First-principles data

## hexagonal ReHfSi (P-62m), r2SCAN structure
PBEsol + Boltzmann transport with a constant mean free path results
remark: the same calculation in r2SCAN missed its lab check; so anisotropic that a polycrystal's value can lie far from the mean
ordinary Hall coefficient for B ∥ a and ωcτ ≪ 1 at 295 K (RH < 0 for electrons): 13.1 ×10⁻¹⁰ m³/C
normal Hall coefficient at 295 K in a weak magnetic field parallel to c (negative for n-type conduction): 30.5 ×10⁻¹⁰ m³/C
ordinary Hall coefficient R0 in the weak-field limit at 295 K, averaged over directions (negative for electron-like carriers): 18.9 ×10⁻¹⁰ m³/C

## zinc-blende Si0.5Ge0.5, interstitial H (H_i) diffusion, an ordered alloy, path: the lowest for long-range travel, charge -1
DFT-r2SCAN results
remark: not checked against measurements
migration energy ΔEm: 0.86 eV
migration volume ΔVm = ∂Em/∂P: -0.3 Å^3
biaxial strain sensitivity of the activation energy for migration, (001) plane, tension positive: 2 meV/%
minimum strain derivative of the migration barrier over orientations, uniaxial stress along [110] (tensile strain positive): -26 meV/%
highest change in migration barrier per unit tensile strain over all orientations, uniaxial stress along [110]: 28 meV/%

## isolated system of one neutral fluorine atom and one neutral sodium atom, lowest electronic state found, classical scattering by the repulsive part of the potential, by centre-of-mass energy
scalar-relativistic r²SCAN results
remark: not checked against measurements
transport cross section at 100 eV: 1.89 Å²
transport cross section at 300 eV: 0.932 Å²
transport cross section at 1000 eV: 0.407 Å²
transport cross section at 3000 eV: 0.156 Å²

## RuAl(110) (clean surface), F atom (in C4F3; bonded to C; F-C 1.34 Å) of reacted hexafluorobutadiene (split into 3 × F (on Al and Ru) and C4F3 (on Al and Ru)), coverage 1.00 per nm²
r²SCAN on r²SCAN+rVV10 geometries results
remark: other products may be lower
ground-state Bader charge of F: -0.65 e
Bader charge on F in the core-hole state, including the charge of the hole: 0.03 e
core-hole-induced increase in the adsorbate's Bader electron count (overestimates CT): 0.76

## amorphous SiOₓ with x = 1.5 (modelled as Si44O66), reaction Si-Si + HF → Si-F + H-Si of one molecule with one Si-Si bond, at one 2.42 Å bond picked for a low transition state, with the attacked Si bonded to 2 O and 2 Si, and the leaving Si to 2 O and 2 Si at angles of 101°, 105° and 125° to the bond, in the product
r²SCAN+rVV10 results
remark: the glass is a bond-switching model
atoms-in-molecules (AIM) charge on the Si undergoing attack: 2.23 e
net atomic charge of the leaving Si from Bader analysis: 2.36 e
Bader effective charge of the F atom originating from the molecule: -0.88 e
atoms-in-molecules (AIM) net charge of the transferred hydrogen: -0.65 e

## isolated system of one neutral antimony atom and one neutral xenon atom, lowest electronic state found, spin-unrestricted
scalar-relativistic r²SCAN results
N↑ − N↓ at 2.4 Å separation: 1
N↑ − N↓ at 2.6 Å separation: 1
N↑ − N↓ at 2.8 Å separation: 3
N↑ − N↓ at 3 Å separation: 3
N↑ − N↓ at 3.25 Å separation: 3
N↑ − N↓ at 3.5 Å separation: 3

## the gas-phase oxidative addition Ru(chd)(CO)2 + H2O → RuH(chd)(OH)(CO)2, chd: 1,3-cyclohexadiene
PW6B95-D3(BJ)//ωB97X-D3(BJ) results
remark: the same calculation in ωB97M-V missed its lab check on activation energies; part of the path wasn't followed, so the barrier may be higher
enthalpic barrier at 298 K from infinitely separated reactants along the singlet reaction path: 108.4 kJ/mol

## isolated system of one neutral chromium atom and one neutral rhenium atom, lowest electronic state found
scalar-relativistic r²SCAN results
energy of the HOMO with the atoms 0.7 Å apart: -3.67 eV
energy of the HOMO with the atoms 0.8 Å apart: -3.28 eV
energy of the HOMO with the atoms 0.9 Å apart: -3.27 eV
energy of the HOMO with the atoms 1 Å apart: -3.32 eV
energy of the HOMO with the atoms 1.1 Å apart: -3.31 eV
energy of the HOMO with the atoms 1.2 Å apart: -3.24 eV